Computed values

Compound, Space group, Case, Theory, Volume [Å³/atom]
ZrAs2O6F2, P-3m1, -2.4% uniaxial strain along [0001], SevenNet-0+D3(BJ) (machine-learned potential), 15.4